{"formula": "sinoite (Si₂N₂O)", "case": "interstitial Ar (Arᵢ) diffusion, path: the lowest for long-range travel along one line, charge 0", "xc": "PBEsol", "remark": "not checked against measurements", "lowest eigenvalue of the saddle-point elastic dipole tensor relative to the orientation-averaged ground state (positive for lattice expansion) [eV]": -4.2, "middle eigenvalue of ΔP = P_saddle − ⟨P_ground state⟩, with ⟨ ⟩ the average over orientations (positive for lattice expansion) [eV]": 0.7, "largest principal value of the saddle-point elastic dipole tensor relative to the orientationally averaged ground-state dipole tensor (positive for lattice expansion) [eV]": 5.8}
{"formula": "cubic Y2O3", "sg": "Ia-3", "case": "In migration by the vacancy mechanism, path: the lowest for long-range travel, on Y's site, paired with a vacancy of Y, charge -3", "xc": "PBEsol", "remark": "a rival form or path lies close; not checked against measurements", "lowest eigenvalue of the saddle-point elastic dipole tensor relative to the orientation-averaged ground state (positive for lattice expansion) [eV]": -9.9, "middle eigenvalue of ΔP = P_saddle − ⟨P_ground state⟩, with ⟨ ⟩ the average over orientations (positive for lattice expansion) [eV]": -0.7, "largest principal value of the saddle-point elastic dipole tensor relative to the orientationally averaged ground-state dipole tensor (positive for lattice expansion) [eV]": 9.9}
{"formula": "rhombohedral LaAlO₃", "sg": "R3̄c, #167", "case": "interstitial As (Asᵢ) diffusion, path: the lowest for long-range travel, charge +3", "xc": "HSE06", "remark": "rough, as the host's stress is far from linear; an unconfirmed saddle; not checked against measurements", "lowest eigenvalue of the saddle-point elastic dipole tensor relative to the orientation-averaged ground state (positive for lattice expansion) [eV]": -9.6, "middle eigenvalue of ΔP = P_saddle − ⟨P_ground state⟩, with ⟨ ⟩ the average over orientations (positive for lattice expansion) [eV]": -3.5, "largest principal value of the saddle-point elastic dipole tensor relative to the orientationally averaged ground-state dipole tensor (positive for lattice expansion) [eV]": 12.8}
{"formula": "ZnO", "case": "V(Zn)-mediated Cd(Zn) diffusion, path: the lowest for long-range travel, charge -2", "xc": "PBEsol", "remark": "a rival form or path lies close; not checked against measurements", "lowest eigenvalue of the saddle-point elastic dipole tensor relative to the orientation-averaged ground state (positive for lattice expansion) [eV]": -4.1, "middle eigenvalue of ΔP = P_saddle − ⟨P_ground state⟩, with ⟨ ⟩ the average over orientations (positive for lattice expansion) [eV]": 0.4, "largest principal value of the saddle-point elastic dipole tensor relative to the orientationally averaged ground-state dipole tensor (positive for lattice expansion) [eV]": 2.9}